Task: estimate the derived from the RPA on formation and cohesion (on PBEsol's orbitals) result for LaBi in Fm-3m.
Answer: formation energy of a compound per Bi atom by the RPA -2.34 eV